DFT results

Q: What does r²SCAN+rVV10 give for one H2 molecule in amorphous La2Si2O7 (at one cell's lowest site, centred 2.59 Å from the nearest atom of the undisturbed glass, closest contact H to O 2.36 Å, at rest) (remark: a learned potential made the glass)?
A: The harmonic wavenumber of the guest with the glass held still (highest mode) is 4280 cm-1, the harmonic wavenumber of the guest with the glass held still (2nd highest mode) is 620 cm-1, the harmonic wavenumber of the guest with the glass held still (3rd highest mode) is 460 cm-1, the harmonic wavenumber of the guest with the glass held still (4th highest mode) is 410 cm-1, the harmonic wavenumber of the guest with the glass held still (5th highest mode) is 320 cm-1 and the harmonic wavenumber of the guest with the glass held still (6th highest mode) is 230 cm-1.

Q: What does r²SCAN+rVV10 give for the reaction Ta-N + NH3 → Ta-NH2 + H-N of one molecule with one Ta-N bond in amorphous-phase Ta3N5 (one typical reaction site, bond length 2.04 Å, first shell of the attacked Ta: 6 N, of the leaving N: 4 Ta at 99°, 112° and 127° to the bond) (remark: a learned potential made the glass; other bonds change too)?
A: The zero-point correction to the energy of the molecule beside the bond before it reacts (relative to the free gas and the empty glass) is 0.16 eV.

Task: estimate the TASK on r²SCAN+rVV10 geometries result for a slab of hexagonal wurtzite Al0.67Sc0.33N(0001) in contact on both sides with the (0001) surface of short-circuited ruthenium electrodes (8 cation planes thick, ordered alloy with zigzag chains of the rarer cation, hcp Ru strained to fit the film, abrupt single-domain model, with 1 N added for each outermost cation at its top interface, at the top electrode) (remark: the same calculation in r2SCAN+rVV10 missed its lab check; includes any change in the interface's bonding).
Answer: change in the electron barrier on polarization switching (pointing away from the electrode minus toward it) 0.61 eV

Task: estimate the r²SCAN+rVV10 result for the band of the C-O stretch of CO bonded to Ru (the lower in wavenumber of 2 such; one mode per cell) at the reacting site after the step O-H* + RuCpEt(CO)2 → O-Ru(C5H5)(CO)2* + C2H6 on OH-terminated α-cristobalite SiO2(101) with 4.9 single Si-OH groups per nm² (cell area 1.6 nm²) (remark: such values missed their lab check in r2SCAN+rVV10; the product may have lower forms).
Answer: harmonic wavenumber 2035 cm-1 and harmonic wavenumber with D in place of H 2035 cm-1